Computed values

DD-PBE0 on HSE06 geometries run on hexagonal GaN, Ga_{N} center, charge -1, spin 1/2, about Cs symmetry, nucleus: Ga with 3 N at 1.97 to 1.98 Å and 1 Ga at 2.20 Å, 2.2 Å from the atom with the most spin (remark: the isotropic part lacks core polarization) finished: A_iso(⁶⁹Ga) = -39.9 MHz, axial hyperfine coupling constant b of ⁶⁹Ga (with A∥ = a + 2b) = 4.39 MHz
DD-PBE0 on HSE06 geometries run on β-Ga2O3 (C2/m), interstitial O, charge +1, spin 1/2, about C1 symmetry, nucleus: Ga with 6 O at 1.92 to 2.06 Å, 2.94 Å from the atom with the most spin (remark: the isotropic part lacks core polarization) finished: A_iso(⁶⁹Ga) = -19.0 MHz, axial hyperfine coupling constant b of ⁶⁹Ga (with A∥ = a + 2b) = 0.11 MHz